Calculated properties

crystal  case  theory  remark  reaction energy with the products still adsorbed, referenced to the separated reactants [eV]
bare W(110) surface  reaction Mo(CO)6 → Mo(CO)5* + CO* at a full inhibitor layer of benzaldehyde (bound by benzaldehyde → C7H5O* + ½ H2; 2.0 per nm²), less one molecule per cell,, lateral cell area: 1.48 nm²  optB88-vdW//r2SCAN+rVV10  not checked against measurements  -4.92